## α-Si3N4 (P31c, trigonal), Re substitutional on Si, substitutional on Wyckoff letter c (multiplicity 6), nitrogen coordination number 4, mean neighbour distance 1.74 Å
r²SCAN with HSE06 band edges results
remark: such peaks were too low in GaN
peak emission energy Eem for electron capture at charge +1 (if radiative): 2.93 eV

## Nb single atom + V_S(top) in free-standing 1H-NbS2 monolayer
rev-vdW-DF2 results
remark: not checked against measurements; a trap on the path costs more to leave
Ea for penetration of the sheet from above, from the landing site: 1.44 eV
out-of-plane diffusion barrier across the sheet from the bottom side, from the landing site: 1.71 eV

## wurtzite BeO (P63mc), In on Be's site, charge -1
HSE06 hybrid DFT results
remark: from a small supercell, whose images affect the defect strongly
In-O bond length (3 nearest O atoms): 2.09 Å
In–O stretching force constant for the 3 nearest O neighbors: 11.5 eV/Å²
separation between indium and its 4th closest neighboring oxygen atom: 2.33 Å
bond-stretching force constant k between In and its 4th closest O atom: 4.7 eV/Å²

## diamond cubic Si, Y interstitial, N↑ − N↓ equivalent to 1 μB at q = +2 and 2 μB at q = +1
DD-r²SCAN results
remark: the spin is unsure; such values missed their lab check
emission FWHM at 0 K for electron capture in charge state +2: 0.09 eV
FWHM at 0 K of the luminescence from hole capture by a centre of charge +1: 0.10 eV

## amorphous 10:1:1 indium-gallium-zinc oxide, In atom (bonded to 6 O at 2.12 to 2.31 Å), defect-free, melt-quenched sample 2
HSE06 on r²SCAN geometries results
remark: such values missed their lab check, which had only other elements; a learned potential made the glass
C_Q (e²qQ/h) of ¹¹⁵In: 174 MHz

## bare TiN(100), P atom (bonded to 3 H, and to Ti of the surface) of intact adsorbed PH3, coverage 0.86 per nm²
r²SCAN+rVV10 results
phosphorus–hydrogen bond length: 1.42 Å
bond length between adsorbate P and surface Ti: 2.63 Å
height z (z = 0 at the top heavy atom of the adsorbate-free surface): 2.5 Å

## (Y,Ce):ZrO2, tetragonal P42/nmc, 6.25% Y plus 3.12% Ce cation-site substitution with compensating vacancies on 1.56% of O sites, σ = 0, single SQS configuration, Zr29Y2CeO63
r²SCAN+rVV10 results
remark: not checked against measurements
computed energy gap (counting any defect levels): 2.6 eV

## gaseous Ca(OH)2⁺, doublet, cation of: dihydroxocalcium
ωB97X-D3(BJ) results
Hirshfeld charge of the calcium atom: 1.21 e
net charge of each hydroxo group from Hirshfeld population analysis: -0.11 e
Hirshfeld ρs(Ca): -0.01
Hirshfeld spin density on each hydroxide ligand: 0.51

## Mg-substituted m-phase HfO2 (P21/c) with a Mg cation fraction of 3.12% and a compensating O-vacancy fraction of 1.56%, 0% biaxial strain relative to the polar phase's (001) plane, lowest-energy orientation for this phase, one Hf31MgO63 SQS cell
DFT (PBEsol) results
remark: not checked against measurements
min(apc, bpc, cpc): 5.015 Å
intermediate pseudo-cubic cell parameter: 5.221 Å
longest pseudocubic axis: 5.262 Å

## pristine Ru(0001) surface, reaction F* + SiF3* → SiF4 (ligand's removal by a reducing agent's fragment; following SiF4 → SiF3* + F*; the grafted Si is bonded to three Ru of the surface), periodic surface cell, 1.01 nm²
r²SCAN+rVV10 results
remark: not checked against measurements
reaction energy to the separated products: 0.46 eV
ΔE(ads. products), pre-desorption reaction energy: 0.19 eV
energy cost of desorbing the gaseous product from the surface: 0.27 eV

## h-BN, O substitutional on N, at the experimental lattice constants, 0 charge state, spin-1/2, near-Cs symmetry
PBEsol on HSE06 geometries results
total spin population on the B atoms: 0.81 electrons
total spin population on the N atoms: 0.14 electrons
total spin population on the O atoms: 0.05 electrons

## tetragonal (P42/nmc) Hf0.5Zr0.5O2 with La on 12.5% of the cation sites and Nb on 12.5% of the cation sites, stress-free, one quasi-random Hf12Zr12La4Nb4O64 cell
r2SCAN meta-GGA results
remark: not checked against measurements
min(apc, bpc, cpc): 5.159 Å
intermediate pseudo-cubic cell parameter: 5.166 Å
longest pseudocubic axis: 5.262 Å